| formula | system | method | remark | ¹⁷O QCC (C_Q) [MHz] |
|---|---|---|---|---|
| reduced-density amorphous InGaZnO4 (ρ = 5.24 g cm⁻³) | O atom (bonded to 1 In, 1 Ga and 2 Zn at 1.91 to 2.17 Å), sample 6, generated by quenching, no defect introduced | LAK on r2SCAN geometries | such values missed their lab check; a learned potential made the glass; the sign means little, as η is near 1 | 2.59 |